crystal	space group	experimental value	method	remark	formation energy [eV per atom]
Cd2Bi	P63/mmc	-	DFT-r2SCAN	doubtful: it includes the strain energy of another functional's geometry	0.15
KCuH2O2	C2	-	PBE+D3(BJ)	-	-0.97
TiRhCoAl	Pmmm	-	DFT-PBE	doubtful: it includes the strain energy of another functional's geometry	-0.70
CoNiB	Ima2	-	DFT-r2SCAN	doubtful: it includes the strain energy of another functional's geometry	-0.20
Co2PtNi2	R-3m	-	DFT-PBE	doubtful: it includes the strain energy of another functional's geometry	0.06
TiMoN2	Pmm2	-	BLYP	-	-0.99
Ag2In2Bi	Cm	-	DFT-PBEsol	-	0.07
Cd2Hg2Se3Te	Pm	-	MACE-MPA-0 (machine-learned potential)	-	-0.40
SnMo2Te6	P-3m1	-	rev-vdW-DF2	-	-0.01
ordered Hf0.5Zr0.5Se2	R-3m	-	DFT-PBEsol	-	-1.07
Cd2AgSn2	I41/amd	-	DFT-PBE	-	0.08
MgO (magnesium monoxide)	Fm-3m	formation enthalpy -601.7 kJ/mol (298 K, coarse-crystalline)	rVV10	-	-2.92
AlAgTe2	P-421m	-	PET-OMat-S (machine-learned potential)	-	-0.19
CdPbPCl	P3m1	-	optB88-vdW	doubtful: it includes the strain energy of another functional's geometry	-0.24
PtAg2H2	Immm	-	DFT-PBE	doubtful: it includes the strain energy of another functional's geometry	0.14
Ta3SnTe6	P63/mcm	-	DFT-PBE	doubtful: it includes the strain energy of another functional's geometry	-0.25
Ti2TaCo6Pt3	Pmm2	-	DFT-PBE	doubtful: it includes the strain energy of another functional's geometry	-0.39
Sc2SeTe2	R3m	-	PBE+D3(BJ)	-	-1.33
Ni5Li4Ga	P4/m	-	DFT-r2SCAN	-	0.04
PbSrZr2O6	P4/mmm	-	DFT-PBE	doubtful: it includes the strain energy of another functional's geometry	-3.01
InGaBSb3	P3m1	-	DFT-PBEsol	-	0.27
LiGaCl4 (lithium tetrachlorogallate)	C2/m	-	DFT (LDA)	doubtful: it includes the strain energy of another functional's geometry	-1.51
HfZrGe2O8	C2/m	-	DFT-PBEsol	-	-2.39
MgFe2P	Pnma	-	DFT-PBE	-	-0.33